DFT results

With r2SCAN+rVV10, we obtain for chlorine adatom on a free-standing WS<sub>2</sub> monolayer (0.72 adsorbates per nm²) a shortest bond from adsorbate Cl to surface S of 2.46 Å.